Simulation summary

Compound  Case  Theory  Remark  C_Q (e²qQ/h) of ¹⁷O [MHz]
amorphous InGaZnO4 of low density (4.75 g/cm³)  O atom (bonded to 1 In, 1 Ga and 1 Zn; 3.51 Å from the defect) at interstitial H (charge -1; as H on metal; nearest metals Ga at 1.6 Å, In at 2.9 Å, Zn at 2.9 Å, In at 3.1 Å and Zn at 3.1 Å)  LAK on r2SCAN geometries  such values missed their lab check; a learned potential made the glass; the structure isn't a minimum in HSE06; usually not the lowest form at this charge; includes a lasting rearrangement of the glass  4.64